Calculated properties

We ran r2SCAN-D4//ωB97X-D3(BJ) on the product complex (PC) for the abstraction Nb(CH3O)5(g) + O(g) → Nb(CH3O)4(HCHO)(g) + OH(g) (in the S = 1 spin state) (remark: not checked against measurements) and found that its H_rel (298 K, separated reactants as zero) is -195.1 kJ/mol.

We ran ωB97M-V//ωB97X-D3(BJ) on the reactant complex of the gas-phase oxidative addition NbCp(CO)3 + SiH2Cl2 → Nb(SiH2Cl)CpCl(CO)3 (S = 0) (remark: not checked against measurements) and found that its H_rel (298 K, separated reactants as zero) is -98.8 kJ/mol.

When an intermediate of the gas-phase ligand exchange MoH2(EtCp)2 + AlH3 → MoH3(EtCp) + AlH2(EtCp) (spin singlet, original and newly formed bonds coexisting) is calculated with ωB97M-V//ωB97X-D3(BJ) (remark: not checked against measurements), the H_rel (298 K, separated reactants as zero) is 10.2 kJ/mol.

When the product complex of the gas-phase silylation WH2Cp2 + Si2Cl6 → WH(SiCl3)Cp2 + SiHCl3 (singlet) is calculated with ωB97M-V//ωB97X-D3(BJ) (remark: not checked against measurements), the H_rel (298 K, separated reactants as zero) is -118.3 kJ/mol.